DFT results

crystal  system  theory  remark  result
the reaction HCOOH* → CHOH* + O* on Ru(0001) precovered with 5.9 Cl per nm²  1.02 nm² cell  rev-vdW-DF2  this method missed its lab check on clean surfaces' barriers; an adsorbed state may be short-lived  reverse reaction barrier with respect to separately adsorbed products 0.91 eV
dissociation of adsorbed TaCl into adsorbed Ta and Cl on Si-terminated TaSi2(10-12) precovered with 5.2 Cl per nm²  supercell area of 1.53 nm²  rev-vdW-DF2  this method missed its lab check on clean surfaces' barriers; the surface itself rearranges; the barrier may be too high, as the path starts above the reactants' lowest state; the saddle has no imaginary mode on a rigid slab; the layer rearranges into a higher form than its reference, and a lower one may exist; the barrier may be too low, as DFT didn't follow the whole path  reverse reaction barrier with respect to separately adsorbed products 1.90 eV
reaction Si2H6* + F* → SiH3SiH2* + HF* on Si-terminated PtSi(011) (axes b < a < c) precovered with 5.1 F per nm²  supercell area of 1.58 nm²  r²SCAN+rVV10//rev-vdW-DF2  the same calculation in rev-vdW-DF2 missed its lab check on clean surfaces' barriers; the surface itself rearranges; only an estimate, as no saddle converged  reverse reaction barrier with respect to separately adsorbed products 1.22 eV
SiH3Cl* dissociating to SiH2Cl* + H* on Co/Si-terminated CoSi(100) at 1.3 iPr-amd/nm²  1.56 nm² cell, iPr-amd: N,N'-diisopropylacetamidinate  r²SCAN+rVV10//rev-vdW-DF2  the same calculation in rev-vdW-DF2 missed its lab check on clean surfaces' barriers; the slab's lower magnetic state isn't used  reverse reaction barrier with respect to separately adsorbed products 0.70 eV; transition-state energy referenced to the vapour-phase reactant -1.58 eV
the reaction SiH3CH3* → SiH2CH3* + H* on Ni/Si-terminated NiSi(111) precovered with 6.9 Cl per nm²  1.16 nm² cell  rev-vdW-DF2  this method missed its lab check on clean surfaces' barriers; the layer rearranges into a higher form than its reference, and a lower one may exist; the saddle has no imaginary mode on a rigid slab; the surface itself rearranges  reverse reaction barrier with respect to separately adsorbed products 0.56 eV
CH2CHCH* dissociation to CH2CCH* and H* on the Al/Rh-terminated RhAl(110) surface at a preadsorbed Al(CH3) coverage of 5.9 nm⁻²  supercell area of 1.01 nm²  rev-vdW-DF2  this method missed its lab check on clean surfaces' barriers; an adsorbed state may be short-lived; the barrier may be far too high, as the path may not begin at the reactant's lowest pose; the layer rearranges into a higher form than its reference, and a lower one may exist; only an estimate, as no saddle converged  reverse reaction barrier with respect to separately adsorbed products 0.89 eV
Si3H8(ads) → SiH3SiH2(ads) + SiH3(ads) on the Si-terminated (111) surface of CoSi2 at a PF3 precoverage of 1.8 nm⁻²  supercell area of 1.12 nm²  RPBE//rev-vdW-DF2  an adsorbed state may be short-lived  reverse reaction barrier with respect to separately adsorbed products 2.19 eV
the reaction H2O2* → 2 OH* on Rh(111) precovered with 6.0 Cl per nm²  1.01 nm² cell  optB88-vdW//rev-vdW-DF2  the same calculation in rev-vdW-DF2 missed its lab check on clean surfaces' barriers; the saddle has no imaginary mode on a rigid slab; the saddle is mainly another motion than the bond's breaking  reverse reaction barrier with respect to separately adsorbed products 2.26 eV
CH3OH* + Cl* → CH3O* + HCl* on Mo(110) predosed to 5.3 Cl per nm²  supercell area of 1.12 nm²  r²SCAN+rVV10//rev-vdW-DF2  the same calculation in rev-vdW-DF2 missed its lab check on clean surfaces' barriers; an adsorbed state may be short-lived; the layer rearranges into a higher form than its reference, and a lower one may exist  reverse reaction barrier with respect to separately adsorbed products 0.32 eV
the reaction SiH3Cl* → SiH2Cl* + H* on Si-terminated Mo3Si(110) precovered with 3.7 N(CH3)2 per nm²  1.35 nm² cell  RPBE//rev-vdW-DF2  the layer rearranges into a higher form than its reference, and a lower one may exist; the search may have missed a lower arrangement of the layer  reverse reaction barrier with respect to separately adsorbed products 0.32 eV; transition-state energy referenced to the vapour-phase reactant 0.17 eV; TS energy shift, covered minus clean surface, gas-referenced 0.91 eV
reaction H2O* + O* → 2 OH* on Al/Co-terminated CoAl(110) precovered with 6.6 AlCl per nm²  supercell area of 0.91 nm²  r²SCAN+rVV10//rev-vdW-DF2  the same calculation in rev-vdW-DF2 missed its lab check on clean surfaces' barriers; the slab's lower magnetic state isn't used  reverse reaction barrier with respect to separately adsorbed products 0.85 eV; TS energy shift, covered minus clean surface, gas-referenced 0.57 eV
the reaction Si3H8* → SiH3SiH2SiH2* + H* on Si-terminated IrSi(011) (axes b < a < c) precovered with 2.5 CH2CHCH2 per nm²  1.57 nm² cell  optB88-vdW//rev-vdW-DF2  the same calculation in rev-vdW-DF2 missed its lab check on clean surfaces' barriers; the layer rearranges into a higher form than its reference, and a lower one may exist; an adsorbate has partly split; an adsorbed state may be short-lived; the saddle has no imaginary mode on a rigid slab; the saddle is mainly another motion than the bond's breaking  reverse reaction barrier with respect to separately adsorbed products 1.67 eV
the reaction AlH(CH3)2* → AlH(CH3)* + CH3* on Al-terminated Al3Ta(110) precovered with 8.6 CH3O per nm²  1.4 nm² cell  RPBE//rev-vdW-DF2  the surface itself rearranges; the layer rearranges into a lower form than its reference; an adsorbed state may be short-lived; the layer rearranges into a higher form than its reference, and a lower one may exist; the layer has a lower arrangement that the search missed; only an estimate, as no saddle converged  reverse reaction barrier with respect to separately adsorbed products 1.15 eV
the reaction Si3H8* → SiH3SiHSiH3* + H* on Si-terminated MnP-type RhSi(011) (axes b < a < c) precovered with 4.4 PF3 per nm²  1.58 nm² cell  optB88-vdW//rev-vdW-DF2  the same calculation in rev-vdW-DF2 missed its lab check on clean surfaces' barriers; an adsorbed state may be short-lived  reverse reaction barrier with respect to separately adsorbed products 0.44 eV
surface step SiH3CH3* → CH3* + SiH3* on Si-terminated tetragonal MoSi2(112) with a preadsorbed C6H6 coverage of 1.8 nm⁻²  supercell area of 1.65 nm²  optB88-vdW//rev-vdW-DF2  the same calculation in rev-vdW-DF2 missed its lab check on clean surfaces' barriers; an adsorbed state may be short-lived  reverse reaction barrier with respect to separately adsorbed products 2.27 eV
splitting of adsorbed O2 into 2 adsorbed oxygen atoms on the silicon-terminated (112) face of tetragonal WSi2 already carrying 12.9 oxygen atoms per square nanometer  supercell area of 1.24 nm²  r²SCAN+rVV10//rev-vdW-DF2  the same calculation in rev-vdW-DF2 missed its lab check on clean surfaces' barriers; the surface itself rearranges; the layer rearranges into a higher form than its reference, and a lower one may exist; may include a further rebuilding of the surface  reverse reaction barrier with respect to separately adsorbed products 5.06 eV